Calculated properties

Compound	Symmetry	Case	observed	Theory	Result
alpha-Cr	-	no spin	Cr (Im-3m): cohesive energy = 4.12 eV per atom (sublimation energy); Cr (bcc, Im-3m): density = 7.14 g/cm³ (polycrystal, 293 K)	r²SCAN	crystal density 7.63 g/cm^3; cohesive energy per atom 3.23 eV per atom; Fermi-level density of states 0.585 per eV per atom
Cu3InAlBi3	P-1	-	-	r2SCAN+rVV10	crystal density 8.85 g/cm^3; E_hull (compound itself excluded from the hull) 37 meV per atom; cohesive energy per atom 3.37 eV per atom; Fermi-level density of states 0.29 per eV per atom
Mn7Si2O18	#136	-	-	r2SCAN+U	crystal density 5.03 g/cm^3; E_hull (compound itself excluded from the hull) 39 meV per atom
Zr2MoN3	#63	-	-	r²SCAN	crystal density 7.86 g/cm^3; E_hull (compound itself excluded from the hull) 94 meV per atom; cohesive energy per atom 6.64 eV per atom; Fermi-level density of states 0.30 per eV per atom